Simulation summary

Calculations on CdAl22SiSb24 in P-42m with r2SCAN+rVV10 yield a magnetic moment per atom of 0.00 μ_B/atom.

Calculations on MgZn4Se5 in P3m1 with HSE06 hybrid DFT yield a magnetic moment per atom of 0.00 μ_B/atom.

With vdW-DF3-opt2, we obtain for Ac2OTe4 in Amm2 a magnetic moment per atom of 0.00 μ_B/atom.

With DFT (PBEsol), we obtain for Ba2SbO4 in I4/mmm a magnetic moment per atom of 0.00 μ_B/atom.

Calculations on hcp Hf in P6_3/mmc with r2SCAN meta-GGA yield a magnetic moment per atom of 0.00 μ_B/atom.

With r2SCAN meta-GGA, we obtain for Sc2InP in P6_3/mmc a magnetic moment per atom of 0.00 μ_B/atom.

With SCAN, we obtain for La2Ti2O7 in P2_1 a magnetic moment per atom of 0.00 μ_B/atom.

Calculations on Li2MgSnTe4 in I-4 with r2SCAN+rVV10 yield a magnetic moment per atom of 0.00 μ_B/atom.

Calculations on Rb2Mo3O9(TeO3) in R3 with r2SCAN meta-GGA yield a magnetic moment per atom of 0.00 μ_B/atom.

Calculations on HfTiTaNb3O8N4 in P2_1 with HSE06 hybrid DFT yield a magnetic moment per atom of 0.00 μ_B/atom.

Calculations on CuS in F-43m with r2SCAN meta-GGA yield a magnetic moment per atom of 0.00 μ_B/atom.

Calculations on Bi4CuSnIr7Te3Se8 in R3 with r2SCAN meta-GGA yield a magnetic moment per atom of 0.00 μ_B/atom.

Calculations on SiS2 in Fdd2 with r2SCAN meta-GGA yield a magnetic moment per atom of 0.00 μ_B/atom.

Calculations on TaV3O10 in P4/n with r2SCAN+rVV10 yield a magnetic moment per atom of 0.00 μ_B/atom.

With r2SCAN+rVV10, we obtain for TiNbTe in P4/nmm a magnetic moment per atom of 0.00 μ_B/atom.

Calculations on beta-Ga2Se3 in Cc with r2SCAN+rVV10 yield a magnetic moment per atom of 0.00 μ_B/atom.

Calculations on Mg2InH in P4/nmm with r2SCAN meta-GGA yield a magnetic moment per atom of 0.00 μ_B/atom.

With r2SCAN+rVV10, we obtain for La4Se3S in Pm-3m a magnetic moment per atom of 0.00 μ_B/atom.

With r2SCAN+U, we obtain for Sr3PbCu8O8 in P-1 a magnetic moment per atom of 0.00 μ_B/atom.

Calculations on NbO2 in Cmmm with r2SCAN+rVV10 yield a magnetic moment per atom of 0.00 μ_B/atom.

With r2SCAN meta-GGA, we obtain for Ni5Ge3 in P-62m a magnetic moment per atom of 0.00 μ_B/atom.

Calculations on Li2Mg3SnS6 in C2/m with r2SCAN meta-GGA yield a magnetic moment per atom of 0.00 μ_B/atom.

With r2SCAN meta-GGA, we obtain for Mg5SiSb in P4/mmm a magnetic moment per atom of 0.00 μ_B/atom.

Calculations on Gd2WO6 in P2_12_12_1 with r2SCAN meta-GGA (remark: the magnetic order is undecided) yield a magnetic moment per atom of 0.00 μ_B/atom.